DFT results

crystal	space group	system	functional	remark	result
Ni2CaO4 (201)	#62	-	r2SCAN	perhaps lowered by a distortion	surface energy per unit area 1.35 J/m²
AlRh4Sc2Y	#123	spin-orbit: if heavy	linear response in r2SCAN	-	λep (r2SCAN, with any SOC correction) 0.11
GaReGe	#107	-	r2SCAN+rVV10	-	computed bandgap energy 0.08 eV
Ge3SiO8	Immm	-	HSEsol	-	computed bandgap energy 4.77 eV
Mg14CdZnO16	P4/mmm	-	r2SCAN	-	net magnetization 0.00 μB per atom
TaBO4	I41/amd	temperature: 300	Boltzmann equation in r2SCAN	-	average lattice thermal conductivity at 300 K (r2SCAN) 46.0 W/mK; 300 K lattice thermal conductivity (LTC) in the lowest-κ direction from r2SCAN Boltzmann transport calculations 43.10 W/mK; lattice thermal conductivity anisotropy ratio κ_max/κ_min at 300 K (BTE, r2SCAN) 1.20; average relative linewidth ⟨Γ/ω⟩ at 300 K from the r2SCAN phonon Boltzmann equation 0.65 %; proportion of κL due to wave-like phonon tunnelling at 300 K (Boltzmann equation, r2SCAN) 0.98 %
brannerite-type magnesium metavanadate	-	-	r2SCAN+U	-	clamped-ion dielectric permittivity ε(∞) 4.68; lowest zone-centre optical mode frequency 159 1/cm; ω_max(Γ) with LO–TO splitting 1012 1/cm; lowest polar phonon frequency 179 1/cm; zero-frequency birefringence 1.58
K3Cu2MgF9	P4/nbm	-	r2SCAN	-	cell volume per atom 13.0 Å3/atom
Li2Ag4Te3	P-3m1	-	r2SCAN+rVV10	-	crystallographic density Dx 6.40 g/cm³; ΔE vs. competing phases 41 meV per atom; atomization energy per atom 3.01 eV per atom
Be3ZnSe4	#215	-	r2SCAN	-	cell volume per atom 18.5 Å3/atom
In19Pt8Sc3	#194	-	r2SCAN	-	formation energy from the elements -0.56 eV per atom
Re4TiN3	#187	-	r2SCAN	-	cell volume per atom 10.9 Å3/atom
orthorhombic perovskite zinc metagermanate	-	-	HSE06	-	computed direct gap Eg^dir 3.97 eV
MoTa2SnSe3S3	#2	-	r2SCAN	-	formation energy from the elements -0.92 eV per atom
BaSn4	Cmcm	-	r2SCAN	-	net magnetization 0.00 μB per atom
YbTe (ytterbium telluride)	#194	-	r2SCAN	-	rigidity modulus 29 GPa; Young's modulus E 72 GPa